Sr2PdAg3In4 (space group P-4m2) by r²SCAN => reflectance (450 nm) 58 %, reflectance (550 nm) 75 %, reflectance (633 nm) 77 %, reflectance (650 nm) 77 %
Al2 Ir3 Sr1 (space group P6/mmm) by r²SCAN => reflectance (450 nm) 53 %, reflectance (550 nm) 62 %, reflectance (633 nm) 72 %, reflectance (650 nm) 74 %
B2 Fe5 (space group Cmmm) by r²SCAN => reflectance (450 nm) 52 %, reflectance (550 nm) 56 %, reflectance (633 nm) 57 %, reflectance (650 nm) 56 %
Mg1 Sn2 (space group R-3m) by r²SCAN => reflectance (450 nm) 67 %, reflectance (550 nm) 70 %, reflectance (633 nm) 66 %, reflectance (650 nm) 65 %
La2PdAu3Ga4 (space group P-4m2) by r²SCAN => reflectance (450 nm) 46 %, reflectance (550 nm) 59 %, reflectance (633 nm) 59 %, reflectance (650 nm) 60 %
Li1 Sn3 Tb5 (space group P63/mcm) by r²SCAN => reflectance (450 nm) 42 %, reflectance (550 nm) 46 %, reflectance (633 nm) 49 %, reflectance (650 nm) 49 %
La5Zn (space group P4/mmm) by r²SCAN => reflectance (450 nm) 67 %, reflectance (550 nm) 64 %, reflectance (633 nm) 63 %, reflectance (650 nm) 64 %
LaAu2Ge2 (space group P4/nmm) by r²SCAN => reflectance (450 nm) 54 %, reflectance (550 nm) 55 %, reflectance (633 nm) 54 %, reflectance (650 nm) 53 %
Mg6Ga8Al (space group R-3) by r²SCAN => reflectance (450 nm) 75 %, reflectance (550 nm) 81 %, reflectance (633 nm) 83 %, reflectance (650 nm) 84 %
Mo5 W3 (space group Im-3m) by r²SCAN => reflectance (450 nm) 58 %, reflectance (550 nm) 57 %, reflectance (633 nm) 56 %, reflectance (650 nm) 57 %
Au3 Ga1 In2 (space group Cmcm) by r²SCAN => reflectance (450 nm) 77 %, reflectance (550 nm) 76 %, reflectance (633 nm) 75 %, reflectance (650 nm) 75 %
In2 Rh3 Sb1 (space group Cmcm) by r²SCAN => reflectance (450 nm) 50 %, reflectance (550 nm) 58 %, reflectance (633 nm) 59 %, reflectance (650 nm) 59 %
Cu1 Hf2 Sb3 (space group P-4m2) by r²SCAN => reflectance (450 nm) 41 %, reflectance (550 nm) 42 %, reflectance (633 nm) 54 %, reflectance (650 nm) 55 %
YCoRuSi2 (space group I-4m2) by r²SCAN => reflectance (450 nm) 41 %, reflectance (550 nm) 44 %, reflectance (633 nm) 50 %, reflectance (650 nm) 51 %
B2 Ba1 La1 O6 (space group R-3) by r²SCAN => reflectance (450 nm) 5 %, reflectance (550 nm) 3 %, reflectance (633 nm) 4 %, reflectance (650 nm) 6 %
Cu3 Ga1 Pt4 (space group I4/mmm) by r²SCAN => reflectance (450 nm) 54 %, reflectance (550 nm) 57 %, reflectance (633 nm) 57 %, reflectance (650 nm) 58 %
Cu1 Hf3 Ru2 (space group P4/mmm) by r²SCAN => reflectance (450 nm) 46 %, reflectance (550 nm) 50 %, reflectance (633 nm) 53 %, reflectance (650 nm) 54 %
In4 Rh5 Ta1 (space group P4/mmm) by r²SCAN => reflectance (450 nm) 45 %, reflectance (550 nm) 49 %, reflectance (633 nm) 50 %, reflectance (650 nm) 51 %
C2 O1 Ti6 (space group P42/mnm) by r²SCAN => reflectance (450 nm) 47 %, reflectance (550 nm) 47 %, reflectance (633 nm) 47 %, reflectance (650 nm) 47 %
Ru1 Sc1 Si2 Y1 (space group I-4m2) by r²SCAN => reflectance (450 nm) 49 %, reflectance (550 nm) 51 %, reflectance (633 nm) 54 %, reflectance (650 nm) 54 %
Cu1 S1 Sb1 (space group Pmn21) by r²SCAN => reflectance (450 nm) 47 %, reflectance (550 nm) 50 %, reflectance (633 nm) 52 %, reflectance (650 nm) 52 %
Ag6 Au2 Ga1 (space group C2/m) by r²SCAN => reflectance (450 nm) 69 %, reflectance (550 nm) 75 %, reflectance (633 nm) 80 %, reflectance (650 nm) 81 %
Nb1 P1 Tc1 (space group Pnma) by r²SCAN => reflectance (450 nm) 56 %, reflectance (550 nm) 55 %, reflectance (633 nm) 55 %, reflectance (650 nm) 55 %
Ge1 Rb1 Sn1 Te3 (space group Cmcm) by r²SCAN+rVV10 => reflectance (450 nm) 37 %, reflectance (550 nm) 34 %, reflectance (633 nm) 35 %, reflectance (650 nm) 35 %